compound & symmetry & theory & result & experimental value \\
\hline
Sr₂ZnSbO₆ & Fm3̄m, #225 & r²SCAN & ρ 5.99 g/cc; energy relative to competing phases 73 meV/atom; cohesive energy 4.63 eV atom⁻¹; D(E_F) 0.47 per eV per atom & - \\
thallium indium sulfide & P6₃/mmc, #194 & r²SCAN & ρ 6.57 g/cc; energy relative to competing phases -19 meV/atom; cohesive energy 3.30 eV atom⁻¹ & - \\
Sn₁₁As₄ & F4̄3m, #216 & r2SCAN+rVV10 & ρ 5.44 g/cc; energy relative to competing phases 76 meV/atom; cohesive energy 3.34 eV atom⁻¹ & - \\
Na4Bi3 & I4/mmm & vdW-DF3-opt2 & ρ 5.82 g/cc; energy relative to competing phases 68 meV/atom; D(E_F) 0.36 per eV per atom & - \\
Li₃UO₃N & Imm2, #44 & r²SCAN & ρ 6.41 g/cc; energy relative to competing phases 32 meV/atom; cohesive energy 5.29 eV atom⁻¹ & - \\
LuCu2InTe4 & I-4 & r²SCAN & ρ 6.16 g/cc; energy relative to competing phases 126 meV/atom; cohesive energy 3.51 eV atom⁻¹ & - \\
WMoSe₄ & P6̄m2, #187 & r2SCAN+rVV10 & ρ 7.98 g/cc; energy relative to competing phases 1 meV/atom; cohesive energy 4.89 eV atom⁻¹ & - \\
GeSiSe₃ & Imma, #74 & r²SCAN & ρ 4.34 g/cc; energy relative to competing phases 366 meV/atom; cohesive energy 3.27 eV atom⁻¹; D(E_F) 0.23 per eV per atom & - \\
Ru₂ZnB₂ & Cmmm, #65 & r²SCAN & ρ 9.16 g/cc; energy relative to competing phases 93 meV/atom; cohesive energy 5.51 eV atom⁻¹; D(E_F) 0.36 per eV per atom & - \\
CaSb2O4 & C2/m & r²SCAN & ρ 4.80 g/cc; energy relative to competing phases 2 meV/atom; cohesive energy 4.67 eV atom⁻¹ & - \\
chernovite-(Y) (yttrium orthoarsenate) & - & r²SCAN & ρ 4.81 g/cc; energy relative to competing phases -191 meV/atom; cohesive energy 5.68 eV atom⁻¹ & density = 4.87 g/cm³ (chernovite) \\
NiPtO2 & R-3m & r2SCAN+U & ρ 10.96 g/cc; energy relative to competing phases 3 meV/atom; D(E_F) 0.35 per eV per atom & - \\
full-Heusler Sr₂AuBi & - & r2SCAN+rVV10 & ρ 7.78 g/cc; energy relative to competing phases 37 meV/atom; cohesive energy 3.51 eV atom⁻¹ & - \\
Ge3N4 & P-43m & r²SCAN & ρ 5.57 g/cc; cohesive energy 4.38 eV atom⁻¹ & Ge3N4 (rhombohedral, R-3): density = 5.25 g/cm³ (pycnometry) \\
LiTi₅N₆ & C2/m, #12 & GGA-PBEsol & ρ 5.02 g/cc; energy relative to competing phases -21 meV/atom; D(E_F) 0.31 per eV per atom & - \\
CaSn₂N₂ & R3̄m, #166 & r²SCAN & ρ 5.35 g/cc; energy relative to competing phases 88 meV/atom; cohesive energy 4.03 eV atom⁻¹ & - \\
Li₂MgSi & F4̄3m, #216 & r²SCAN & ρ 1.71 g/cc; energy relative to competing phases 18 meV/atom; cohesive energy 2.65 eV atom⁻¹ & - \\
In₁₆O₁₇ & Amm2, #38 & r²SCAN & ρ 6.01 g/cc; energy relative to competing phases 34 meV/atom; cohesive energy 4.19 eV atom⁻¹ & - \\
SrGe₃Si₄ & R3̄m, #166 & r²SCAN & ρ 3.89 g/cc; energy relative to competing phases 37 meV/atom; cohesive energy 4.19 eV atom⁻¹; D(E_F) 0.02 per eV per atom & - \\
LiY₆Al₃S₁₄ & P3, #143 & r2SCAN+rVV10 & ρ 3.65 g/cc; energy relative to competing phases 8 meV/atom; cohesive energy 5.44 eV atom⁻¹ & - \\
Tl₂MgNiAl₄F₁₈ & P1̄, #2 & r²SCAN & ρ 4.96 g/cc; energy relative to competing phases -8 meV/atom; cohesive energy 4.98 eV atom⁻¹ & - \\
TlCrSnS₄ & Pm, #6 & r2SCAN+rVV10 & ρ 4.93 g/cc; energy relative to competing phases -7 meV/atom; cohesive energy 3.86 eV atom⁻¹ & - \\
Ba2BiTe & C2/m & r2SCAN+rVV10 & ρ 5.73 g/cc; energy relative to competing phases 154 meV/atom; cohesive energy 3.83 eV atom⁻¹ & - \\
osmium disilicide & Cmce, #64 & r²SCAN & ρ 9.66 g/cc; energy relative to competing phases -105 meV/atom; cohesive energy 6.30 eV atom⁻¹ & density = 9.66 g/cm³ (orthorhombic) \\